Mn3Nb2Ti (110) surface (P4/mmm, #123), 6.4 Å film | PET-OMat-S (machine-learned potential) | surface energy: 2.39 J/m2
rock-salt HoSb (110) surface, 4.3 Å film | LDA | net moment: 1.92 μB/atom